Relaxed structures from a DFT study of the aqueous cleavage of the Ga-N bond of Ga(NH2)2(NH3)-NHGa(NH2)2(NH3) (a cluster model of GaN) by HF with H3O⁺; 3 further explicit waters, its parts already together

They can include metastable forms and fragments. Learned potentials proposed many of the starting structures.

An intermediate (1 F, 2 Ga, 25 H, 7 N and 4 O atoms, charge +1, singlet), relaxed in B3LYP-D4 in a continuum of water:
39
pbc="F F F"
N 0.964 -0.683 3.054
Ga 0.719 0.898 1.558
N 2.422 0.048 0.61
N -0.992 1.596 2.72
N -0.565 -0.339 0.531
Ga -0.434 -0.952 -1.404
N -1.446 -2.788 -0.903
N 0.691 0.684 -2.087
N -0.246 -1.801 -3.384
F 1.245 -1.898 -1.034
O 1.904 1.972 2.683
O -2.124 -0.087 -1.871
O 0.455 2.303 0.206
O -2.064 2.419 -0.802
H 0.145 -0.805 3.654
H 1.747 -0.452 3.67
H 2.883 0.736 0.012
H 3.123 -0.269 1.282
H -1.653 0.862 2.985
H -1.518 2.286 2.178
H -0.695 2.057 3.583
H -0.651 -1.189 1.092
H -2.211 -2.62 -0.244
H -1.856 -3.271 -1.706
H 1.655 0.439 -2.324
H 0.712 1.407 -1.342
H 0.172 -1.158 -4.061
H -1.14 -2.102 -3.781
H 0.359 -2.624 -3.349
H -2.117 1.518 -1.218
H -2.253 -0.03 -2.828
H 0.275 1.108 -2.918
H 1.641 2.902 2.651
H 2.153 -0.755 0.017
H -0.804 -3.447 -0.455
H -1.151 2.448 -0.416
H 0.979 3.092 0.399
H -1.489 0.094 0.596
H 1.165 -1.6 2.646

The products' complex (1 F, 2 Ga, 25 H, 7 N and 4 O atoms, charge +1, singlet), relaxed in B3LYP-D4 in a continuum of water:
39
pbc="F F F"
N -0.713 2.969 -2.389
Ga -1.264 1.038 -1.607
N -1.438 0.431 -3.667
N -1.64 -0.96 -0.984
N 0.792 0.496 -1.726
Ga 1.259 -0.784 2.1
N 3.28 -1.314 1.658
N -0.827 -0.453 2.281
N 0.94 -2.819 2.709
F 0.838 -1.499 0.281
O -3.148 1.49 -1.694
O -0.96 1.59 0.236
O 1.569 1.006 1.45
O 1.66 -0.426 3.97
H 0.077 2.959 -3.04
H 0.987 -0.226 -1.013
H -2.356 0.705 -4.026
H -1.5 3.399 -2.881
H -0.824 -1.331 -0.471
H -1.854 -1.611 -1.742
H -2.441 -0.976 -0.35
H 1.086 0.124 -2.632
H 3.351 -1.772 0.746
H 3.858 -0.472 1.617
H -1.408 -1.27 2.084
H -1.08 -0.121 3.213
H 0.189 -2.897 3.4
H 1.769 -3.244 3.131
H 0.677 -3.397 1.908
H -1.359 -0.58 -3.805
H -3.487 1.61 -0.796
H -1.072 0.288 1.597
H -0.459 3.601 -1.626
H -0.74 0.862 -4.28
H 3.709 -1.937 2.347
H 1.402 1.289 -1.519
H 0.756 1.325 1.009
H -1.468 2.386 0.444
H 1.84 0.519 4.068

The reactants' complex (1 F, 2 Ga, 25 H, 7 N and 4 O atoms, charge +1, singlet), relaxed in B3LYP-D4 in a continuum of water:
39
pbc="F F F"
N -2.541 -1.723 -0.723
Ga -1.92 0.127 0.128
N -3.593 0.016 1.469
N -1.246 1.798 1.237
N -0.24 0.147 -1.007
Ga 1.652 0.372 -0.263
N 2.359 0.609 -2.324
N 3.77 0.621 0.178
N 1.983 -1.724 -0.469
F -0.347 -3.16 0.278
O -2.924 1.202 -1.134
O 1.344 2.296 -0.081
O -0.954 -1.075 1.569
O 1.366 -0.023 1.655
H -2.643 -1.631 -1.736
H -1.812 -2.434 -0.534
H -3.378 -0.59 2.265
H -3.855 0.928 1.851
H -1.907 2.576 1.175
H -1.099 1.607 2.231
H -0.34 2.119 0.846
H -0.246 -0.674 -1.616
H 2.504 1.603 -2.52
H 3.245 0.136 -2.522
H 3.909 0.667 1.189
H 4.153 1.484 -0.217
H 1.133 -2.264 -0.21
H 2.242 -2.01 -1.416
H 2.734 -2.045 0.147
H -0.723 -1.956 1.127
H 1.992 2.708 0.507
H 4.357 -0.144 -0.165
H 1.367 0.804 2.156
H -4.432 -0.364 1.023
H 1.686 0.27 -3.016
H -3.757 1.524 -0.765
H -0.035 -0.645 1.705
H -0.376 0.933 -1.649
H -3.428 -2.086 -0.369
